Calculated properties

PBEsol run on gray antimony (Sb), (0001) slab, film thickness 3.7 Å finished: electron affinity χ = 4.2 eV
PBEsol+D3 run on Janus SnSSe (P3m1), sheet, 1 layer (remark: doubtful) finished: electron affinity χ = 5.7 eV
PW91 run on hawleyite (CdS), (110) slab, film thickness 8.3 Å finished: electron affinity χ = 4.3 eV; vs expt.: CdS (P63mc): electron affinity = 4.5 eV (n-type)
HSE06@PBE run on rutile GeO2 (P42/mnm), (001) surface, 11.6 Å film finished: electron affinity χ = 5.9 eV
r²SCAN run on lautite (CuAsS), (010) slab, film thickness 5.6 Å finished: electron affinity χ = 4.0 eV
PBEsol run on (100) orthorhombic SiO2 surface (Pna2_1), film thickness 10.2 Å finished: electron affinity χ = 4.6 eV; vs expt.: SiO2 (phase not stated): electron affinity = 0.9 eV
HSE06 run on (010) monoclinic SnGeSb2Te5 surface (Cm), film thickness 6.2 Å finished: electron affinity χ = 3.7 eV
PBE+D3(BJ) run on orthorhombic Sb2S3 (Pnma), isolated sheet, number of layers: 1 finished: electron affinity χ = 4.2 eV